Simulation summary

[r2SCAN meta-GGA] In3AgY2 (space group P3m1, trigonal): ħω_p (intraband, unscreened) = 2.21 eV, unscreened plasma energy (minimum over polarisation directions) = 1.48 eV, ħω of the lowest plasmon = 12.03 eV, solar absorptance of an opaque sample = 46 %, visible light transmittance of a 10 nm film = 20 %, spectral extent of optical hyperbolicity = 0.02 eV
[r2SCAN meta-GGA] ZnRu6Zr5 (space group Immm, orthorhombic): ħω_p (intraband, unscreened) = 4.34 eV, unscreened plasma energy (minimum over polarisation directions) = 4.09 eV, ħω of the lowest plasmon = 12.89 eV, solar absorptance of an opaque sample = 46 %, visible light transmittance of a 10 nm film = 21 %, spectral extent of optical hyperbolicity = 0.00 eV
[r2SCAN meta-GGA] Ag3Zn2Al (space group P4/mmm): ħω_p (intraband, unscreened) = 8.36 eV, unscreened plasma energy (minimum over polarisation directions) = 7.99 eV, ħω of the lowest plasmon = 11.41 eV, plasmonic FOM (−Re ε/Im ε) at 633 nm = 0.35, solar absorptance of an opaque sample = 25 %, visible light transmittance of a 10 nm film = 20 %
[r2SCAN meta-GGA] Au2PdMn (space group P4/mmm, tetragonal): ħω_p (intraband, unscreened) = 4.93 eV, unscreened plasma energy (minimum over polarisation directions) = 3.29 eV, plasmonic FOM (−Re ε/Im ε) at 633 nm = 0.34, solar absorptance of an opaque sample = 36 %, visible light transmittance of a 10 nm film = 23 %, spectral extent of optical hyperbolicity = 0.19 eV
[r2SCAN meta-GGA] Fe5CaAs3 (space group P21/m, monoclinic): ħω_p (intraband, unscreened) = 2.15 eV, unscreened plasma energy (minimum over polarisation directions) = 1.68 eV, ħω of the lowest plasmon = 18.64 eV, solar absorptance of an opaque sample = 50 %, visible light transmittance of a 10 nm film = 28 %, spectral extent of optical hyperbolicity = 0.00 eV
[r2SCAN meta-GGA] ordered PtSb0.75As0.25 (space group P-6m2, hexagonal): ħω_p (intraband, unscreened) = 5.83 eV, unscreened plasma energy (minimum over polarisation directions) = 5.44 eV, ħω of the lowest plasmon = 17.64 eV, plasmonic FOM (−Re ε/Im ε) at 633 nm = 0.90, solar absorptance of an opaque sample = 29 %, visible light transmittance of a 10 nm film = 26 %
[r2SCAN meta-GGA] SrLaPt2Ga2 (space group P-3m1): ħω_p (intraband, unscreened) = 4.66 eV, unscreened plasma energy (minimum over polarisation directions) = 3.49 eV, ħω of the lowest plasmon = 12.28 eV, plasmonic FOM (−Re ε/Im ε) at 633 nm = 0.88, solar absorptance of an opaque sample = 38 %, visible light transmittance of a 10 nm film = 49 %
[r2SCAN meta-GGA] GaRh2Ca (space group P63/mmc, hexagonal): ħω_p (intraband, unscreened) = 3.31 eV, unscreened plasma energy (minimum over polarisation directions) = 2.74 eV, ħω of the lowest plasmon = 10.12 eV, plasmonic FOM (−Re ε/Im ε) at 633 nm = 0.54, solar absorptance of an opaque sample = 35 %, visible light transmittance of a 10 nm film = 26 %
[r2SCAN meta-GGA] Ni12Hf2P7 (space group P-6, hexagonal): ħω_p (intraband, unscreened) = 1.65 eV, unscreened plasma energy (minimum over polarisation directions) = 1.32 eV, ħω of the lowest plasmon = 21.78 eV, solar absorptance of an opaque sample = 46 %, visible light transmittance of a 10 nm film = 31 %, spectral extent of optical hyperbolicity = 0.00 eV
[r2SCAN meta-GGA] AlPd3Li2 (space group P-3m1, trigonal): ħω_p (intraband, unscreened) = 5.46 eV, unscreened plasma energy (minimum over polarisation directions) = 5.13 eV, plasmonic FOM (−Re ε/Im ε) at 633 nm = 0.75, solar absorptance of an opaque sample = 30 %, visible light transmittance of a 10 nm film = 30 %, spectral extent of optical hyperbolicity = 0.00 eV
[r2SCAN meta-GGA] YbHfP2 (space group R-3m): ħω_p (intraband, unscreened) = 2.24 eV, ħω of the lowest plasmon = 18.17 eV, solar absorptance of an opaque sample = 56 %, visible light transmittance of a 10 nm film = 37 %, spectral extent of optical hyperbolicity = 0.00 eV, mean interband ε″ (800–2500 nm) = 24
[r2SCAN meta-GGA] Rh2Mg3Sr (space group P6/mmm, hexagonal): ħω_p (intraband, unscreened) = 3.86 eV, unscreened plasma energy (minimum over polarisation directions) = 2.84 eV, ħω of the lowest plasmon = 6.65 eV, plasmonic FOM (−Re ε/Im ε) at 633 nm = 0.18, solar absorptance of an opaque sample = 40 %, visible light transmittance of a 10 nm film = 33 %
[r2SCAN meta-GGA] In3PdBa (space group I4mm, tetragonal): ħω_p (intraband, unscreened) = 5.00 eV, unscreened plasma energy (minimum over polarisation directions) = 4.44 eV, ħω of the lowest plasmon = 10.18 eV, plasmonic FOM (−Re ε/Im ε) at 633 nm = 0.96, solar absorptance of an opaque sample = 35 %, visible light transmittance of a 10 nm film = 40 %
[r2SCAN meta-GGA] Zn3AuCu (space group P21/m, monoclinic): ħω_p (intraband, unscreened) = 7.14 eV, unscreened plasma energy (minimum over polarisation directions) = 6.69 eV, ħω of the lowest plasmon = 11.62 eV, plasmonic FOM (−Re ε/Im ε) at 633 nm = 0.52, solar absorptance of an opaque sample = 26 %, visible light transmittance of a 10 nm film = 18 %
[r²SCAN+rVV10] BiInBa3 (space group C2/m, monoclinic): ħω_p (intraband, unscreened) = 1.64 eV, unscreened plasma energy (minimum over polarisation directions) = 1.46 eV, ħω of the lowest plasmon = 9.04 eV, solar absorptance of an opaque sample = 58 %, visible light transmittance of a 10 nm film = 39 %, spectral extent of optical hyperbolicity = 0.00 eV
[r²SCAN+rVV10] BiSn2Ba2 (space group Cmmm, orthorhombic): ħω_p (intraband, unscreened) = 3.00 eV, unscreened plasma energy (minimum over polarisation directions) = 2.48 eV, ħω of the lowest plasmon = 10.31 eV, solar absorptance of an opaque sample = 54 %, visible light transmittance of a 10 nm film = 29 %, spectral extent of optical hyperbolicity = 0.00 eV